DFT results

Within r2SCAN meta-GGA, orthorhombic Ca4SSe3 (#47) is found to have a lowest optical-branch frequency at the BZ center (negative for an imaginary mode) of 91.03 cm⁻¹, a lattice thermal conductivity at 300 K, averaged over x, y and z of 10.67 W/mK and a lattice thermal conductivity (κ_xx + κ_yy + κ_zz)/3 at 300 K with one isotope per element of 11.23 W/mK.